Computed values

Compound	Space group	System	Method	Remark	Result
non-crystalline In-Zn oxide of metal composition In:Zn = 5:1	-	In atom (bonded to 6 O; 3.91 Å from the defect) at interstitial H (charge -1; as a hydroxyl; nearest metals In at 2.6 Å, In at 2.7 Å, In at 2.8 Å, In at 2.9 Å and In at 2.9 Å)	LAK on r²SCAN geometries	such values missed their lab check, which had only other elements; a learned potential made the glass; it may ionize in a larger cell; metals trap two of the electrons, and in HSE06 such forms are almost never as stable as charge +1; includes a lasting rearrangement of the glass	¹¹⁵In quadrupolar coupling constant C_Q 331 MHz
atomic Si adsorbed on the Pd/Si-terminated (11-21) facet of Pd2Si (structure type Fe2P)	-	top atoms shifted to the lowest form found in the cut's own cell	RPBE	the same calculation in r2SCAN missed its lab check on pure metals' adatoms; the crystal distorts easily, so it may depend on the cell; the path runs obliquely to this direction	migration barrier along [11-2] 0.60 eV; Ea of diffusion ∥ [11-2], formation energy included, stoichiometric crystal at 300 °C 1.34 eV; migration energy perpendicular to [11-2] 0.60 eV; activation energy for diffusion perpendicular to [11-2] (formation + migration), stoichiometric crystal at 300 °C 1.34 eV
amorphous In-Ga-Zn-O (In:Ga:Zn = 4:1:1)	-	O atom (bonded to 2 In and 1 Ga; 2.79 Å from the defect) at an O vacancy holding two H (charge +2; as one H on metal and a hydroxyl; the missing O was bonded to 3 In and 1 Ga; nearest metals In at 2.2 Å, In at 2.2 Å, In at 2.3 Å, Ga at 2.4 Å and In at 3.1 Å)	r2SCAN	not checked against measurements; a learned potential made the glass; without the cell's charged background, about 0.2 eV higher per unit of positive charge; with the core hole its sign may differ	O 1s binding energy shift in the initial-state approximation, relative to the O mean in the pristine film 0.64 eV; initial-state contribution to the O 1s binding energy shift, referenced to the same atom with no defect present 0.47 eV
zirconium disilicide	Cmcm	off-center substitutional Co at the Zr site	RPBE + defect scattering theory	not checked against measurements	Δρ0,avg/c in the dilute limit 75.8 μΩ cm per at.%
isolated Ag adatom on Cu(100) under 1.5% biaxial tensile strain	-	-	transition-state theory on r²SCAN+rVV10	not checked against measurements	site-to-site jump frequency per path along the easiest direction at 25 °C 34000 s⁻¹; site-to-site jump frequency per path along the easiest direction at 100 °C 1.3e+06 s⁻¹; site-to-site jump frequency per path along the easiest direction at 250 °C 8.1e+07 s⁻¹; site-to-site jump frequency per path along the easiest direction at 400 °C 8e+08 s⁻¹
amorphous In-Ga-Zn-O (In:Ga:Zn = 1:3:2)	-	Ga atom (bonded to 4 O; 2.64 Å from the defect) at an O vacancy (charge +2; the missing O was bonded to 1 In and 3 Ga; nearest metals Ga at 2.2 Å, In at 2.3 Å, Ga at 2.5 Å, Ga at 2.6 Å and Ga at 3.0 Å)	r2SCAN	such values missed their lab check; a learned potential made the glass	NQCC C_Q for Ga-71 29.9 MHz; EFG asymmetry parameter η 0.63
the reaction CH2C* → CH2* + C* on Ir(211)	-	-	rev-vdW-DF2	this method missed its lab check	transition-state energy relative to the adsorbed reactant 1.61 eV
amorphous phase of InGaZnO4 (3 K/ps quench)	-	Ga atom (bonded to 4 O; 3.20 Å from the defect) at an O vacancy holding one H (charge +1; as H on metal; the missing O was bonded to 1 Ga and 3 Zn; nearest metals Ga at 1.8 Å, Zn at 1.9 Å, Zn at 2.9 Å, Zn at 3.1 Å and Ga at 3.3 Å)	r2SCAN	such values missed their lab check; a learned potential made the glass; includes a lasting rearrangement of the glass	NQCC C_Q for Ga-71 30.2 MHz; EFG asymmetry parameter η 0.60
*SiHN(C(CH3)(NCH3))(CH3) → *Me-amd + *SiH on RuSi(110) (CsCl type, Ru/Si-term.)	-	Me-amd: N,N'-dimethylacetamidinate	rev-vdW-DF2	not checked against measurements	ΔE_rxn (species adsorbed separately) 0.25 eV
the gas-phase reaction HfCpCl3 + cyclo[NHSiH2NHSiH2] → Hf(cyclo[NSiH2NHSiH2])CpCl2 + HCl	-	second reactant: a molecular model of a silazane ring of two Si; surface modeled: silicon nitride	ωB97M-V//ωB97X-D3(BJ)	-	Eckart-barrier tunneling enhancement factor at the highest saddle point at 100 °C 1; Eckart-barrier tunneling enhancement factor at the highest saddle point at 200 °C 1; Eckart-barrier tunneling enhancement factor at the highest saddle point at 300 °C 1; Eckart-barrier tunneling enhancement factor at the highest saddle point at 400 °C 1
WO3 (amorphous, OH: 4.1 nm⁻², W native oxide model) vs SiO2 (amorphous, OH: 4.1 nm⁻²)	-	initial uptake of Mo(C6H6)2 with no inhibitor, precursor at 10 Pa	transition-state theory on r²SCAN+rVV10 (no better than guessing on published processes)	this method missed its lab check on sticking probabilities; first steps on ideal surfaces, not a film's selectivity; one patch of a glass that a learned potential made; the limits are for a further step that takes 1 s or no time; the slab has a lower form; this approach missed its lab check on selectivity; uptake on SiO2 may be too low; uptake on oxidised W is rough	lower limit of log10 of the uptake rate on oxidized W over that on SiO2 at 150 °C 1.6; lower limit of log10 of the uptake rate on oxidized W over that on SiO2 at 250 °C 1.4; lower limit of log10 of the uptake rate on oxidized W over that on SiO2 at 350 °C 1.2; upper end of the estimated range of log10 of the oxidized W to SiO2 uptake rate ratio at 150 °C 7.3; upper end of the estimated range of log10 of the oxidized W to SiO2 uptake rate ratio at 250 °C 9.4; upper end of the estimated range of log10 of the oxidized W to SiO2 uptake rate ratio at 350 °C 7.6
Ag–Ir pair (neutral atoms, isolated)	-	lowest electronic state found, relative to the separate atoms	scalar-relativistic PBE0	not checked against measurements; lacks spin-orbit coupling, which matters here	E_int at R = 1.1 Å 168.0 eV; E_int at R = 1.2 Å 107.8 eV; E_int at R = 1.3 Å 69.35 eV; E_int at R = 1.4 Å 44.39 eV; E_int at R = 1.5 Å 28.32 eV; E_int at R = 1.6 Å 17.91 eV
an O vacancy in amorphous Ga-Zn oxide (Ga:Zn = 1:5)	-	mean over samples	HSE06 (relaxed in HSE06)	a learned potential made the glass; not checked against measurements	long-range migration barrier from the lowest-energy site, charge state +2 1.52 eV
isolated slab of 5 cation layers cut parallel to the (010) plane of β-Ga2O3 (space group C2/m)	-	indexed on a 12.2 × 3.0 × 5.8 Å cell, bare	one-shot HSE06 on r²SCAN+rVV10 orbitals and geometries	this method missed its lab check; it may have no barrier to the lower form; only metastable; the k-mesh can miss a band edge	ionisation energy I from bulk Ev at the face with higher E_vac 9.29 eV; bulk-based ionization potential (IP) of the surface with lower E_vac 8.52 eV
cubic boron arsenide	-	arsenic-on-boron antisite defect (AsB), in its lowest form at each charge	r2SCAN	not checked against measurements	relaxation volume in charge state +1 with the Fermi level at the valence band maximum 18.1 Å³; defect relaxation volume in charge state +1 at EF = E_CBM 17.0 Å³; formation energy shift per percent of tensile biaxial (001) strain, q = +1, at EF = EV -245 meV/%; dE^f/dε under [110] uniaxial tension, charge state +1, EF = EV -120 meV/%
He–N pair (neutral atoms, isolated)	-	lowest electronic state found, relative to the separate atoms	scalar-relativistic CCSD(T)	not checked against measurements	E_int at R = 2 Å 0.267 eV; E_int at R = 2.2 Å 0.119 eV; E_int at R = 2.4 Å 0.051 eV; E_int at R = 2.6 Å 0.020 eV
gas-phase dissociative electron attachment e⁻ + SiH3(OtBu) → SiH2(OtBu) + H⁻	-	-	B2GP-PLYP-D3(BJ)//ωB97X-D3(BJ)	not checked against measurements	0 K thermochemical limit for the reaction 3.32 eV
layered hexagonal (held flat) GaN with Sc on 16.7% of the cation sites	-	clamped to the wurtzite phase's (0001) plane at +1% biaxial strain, one quasi-random Ga40Sc8N48 cell	PBEsol	the same calculation in HSE06 missed its lab check	calculated band-gap energy (counting any defect levels) 1.81 eV
splitting of AlI(g) into atomic aluminum and atomic iodine	-	-	ωB97M-V//ωB97X-D3(BJ)	not checked against measurements	bond dissociation energy at 0 K 3.69 eV
gas-phase dissociation SiMe(OH)2 → SiMe(OH) + OH	-	-	ωB97M-V//ωB97X-D3(BJ)	not checked against measurements	bond dissociation energy at 0 K 3.77 eV
an O vacancy near the interface of GeO2 on Ge(001)	-	5.1 Å into the amorphous GeO2 from interface 2, total charge 0, reaction: Ge-Ge + H2 → Ge-H + H-Ge	HISS + transition-state theory with a kT/h prefactor	one path at one site in one model; may include a change elsewhere in the stack; not checked against measurements	common logarithm of the forward rate coefficient in s⁻¹, with zero-point correction, at 125 °C -8.2; common logarithm of the forward rate coefficient in s⁻¹, with zero-point correction, at 400 °C 0.6; common logarithm of the zero-point-corrected back-reaction rate in s⁻¹ at 125 °C -23.3; common logarithm of the zero-point-corrected back-reaction rate in s⁻¹ at 400 °C -8.3
formation of the POCl⁺/Cl⁻ ion pair in electron collisions with free POCl2 molecules	-	-	B2GP-PLYP-D3(BJ)//ωB97X-D3(BJ)	not checked against measurements	0 K thermochemical limit for the reaction 9.05 eV
the reaction CH3N(C)CH2* + O* → CH3N(C)CH* + OH* on Ni(111)	-	-	harmonic transition-state theory on r²SCAN+rVV10//rev-vdW-DF2	the same calculation in rev-vdW-DF2 missed its lab check on barriers	lg(kf/s⁻¹) at 200 °C, site-normalised, unit coverages -0.7; lg(kf/s⁻¹) at 300 °C, site-normalised, unit coverages 1.8; lg(kf/s⁻¹) at 400 °C, site-normalised, unit coverages 3.6; log10 of the backward rate constant in site⁻¹ s⁻¹ at 300 °C and unit coverages 2.0
Al-doped stepped Mo(321) (one dopant atom on the Mo site 2.3 Å below the surface)	-	-	BEEF-vdW on rescaled rev-vdW-DF2 geometries	the same calculation in rev-vdW-DF2 missed its lab check on pure metals	substitutional formation energy E_form (Al supplied by solid aluminum, Mo removed to solid molybdenum) -0.50 eV; seg. energy (ref. like site at depth 4.0 Å, negative favors this site) 0.03 eV
AlSb	F-43m	interstitial Mg	r²SCAN+rVV10	-	net atomic charge of Mg from Bader analysis, defect charge state +2 1.62 e
monoclinic zirconium oxide	P21/c	zirconium vacancy (VZr), charge -3, spin 1/2, about C1 symmetry, nucleus: Zr with 7 O at 1.92 to 2.32 Å, 2.12 Å from the atom with the most spin	HSE06	this charge is never the stable one; the isotropic part is numerically unsure by about 3 MHz; the isotropic part lacks core polarization	⁹¹Zr principal hyperfine coupling constant of smallest magnitude 7.92 MHz; ⁹¹Zr principal hyperfine coupling constant of intermediate magnitude 11.5 MHz; zirconium-91 principal hyperfine coupling (largest in magnitude) 12.7 MHz
bare (10-10) face of AlN	-	Cl atom (bonded to Al of the surface) of reacted SiCl4 (split into Cl3Si (on Al and N) and Cl (on Al)), coverage 1.08 per nm²	r²SCAN on r²SCAN+rVV10 geometries	other products may be lower	Q_Bader of Cl (ground state) -0.81 e; Bader charge of Cl with the core hole (hole charge included) -0.02 e; ΔN_Bader of the adsorbate (core-hole state minus ground state, overestimates charge transfer) 0.16
wurtzite zinc(II) oxide	P63mc	nitrogen–nitrogen complex (NO–NO), charge +1, spin 1/2, about C1 symmetry, nucleus: N with 1 N at 1.18 Å and 2 Zn at 2.10 to 2.16 Å, part of the defect and with the most spin	r²SCAN on HSE06 geometries	this charge is never the stable one; in a test radical the isotropic part was over 25% off the all-electron value	¹⁴N isotropic hyperfine coupling constant 20.5 MHz; dipolar hyperfine coupling T of ¹⁴N (A∥ = A_iso + 2T) 24.7 MHz
third transition state in the aqueous cleavage of the Ge-O bond of Ge(OH)3-OSi(OH)3 (a cluster model of SiGe's oxide) by acid hydrolysis with H3O⁺	-	3 further explicit waters, etchant at 1 mol/L, associative path; at this point: Ge-O breaks and H transfer	ωB97M-V/SMD//B3LYP-D4	-	bond order (Wiberg) of the Ge–O linkage to the departing fragment 0.17; IAO partial charge of the central Ge 1.78 e; IAO charge on the leaving O -0.85 e
4H-silicon carbide	-	fluorine atom occupying a carbon lattice site (FC), on the hexagonal site of C, net spin 1 μB at charge 0 and 0 μB at charge -1, in a metastable form at charge 0	r2SCAN	such barriers missed their lab check, and real ones can be far lower	height of the crossing point above the initial-state minimum in the configuration coordinate diagram, electron capture at q = 0 0.06 eV; nonradiative electron capture barrier in the Marcus approximation, charge state 0 before capture 0.07 eV
non-crystalline In-Ga oxide of metal composition In:Ga = 1:1	-	Ga atom (bonded to 5 O; 3.24 Å from the defect) at an O vacancy holding one H (charge +1; as H on metal; the missing O was bonded to 3 In and 1 Ga; nearest metals Ga at 1.8 Å, In at 2.3 Å, In at 2.4 Å, Ga at 3.2 Å and In at 3.3 Å)	r2SCAN	not checked against measurements; a learned potential made the glass; without the cell's charged background, about 0.2 eV higher per unit of positive charge; with the core hole its sign may differ	Ga 1s binding energy shift in the initial-state approximation, relative to the Ga mean in the pristine film 0.32 eV; initial-state contribution to the Ga 1s binding energy shift, referenced to the same atom with no defect present 0.10 eV
a-Si3N4 with 4.3 NH2 sites and 4.3 NH sites per nm² of surface	-	N atom (bonded to 2 C and Hf; one of 3 alike) of intact adsorbed Hf(NMe2)4, coverage 0.86 per nm²	r²SCAN ΔSCF on r²SCAN+rVV10 geometries	its lab check passed, but had no case like this; one small patch, and a learned potential made the glass; the surface is metastable, as it has a lower form; a bond of the surface opens	N 1s core ionization energy (relative to the vacuum level of the surface with no adsorbate, calibrated using one experimental peak) 402.23 eV; N 1s relative binding energy (substrate line set to zero) 1.21 eV; initial-state contribution to the substrate-referenced nitrogen 1s binding-energy shift 0.98 eV; N 1s XPS shift due to final-state effects, measured from the substrate's own peak 0.23 eV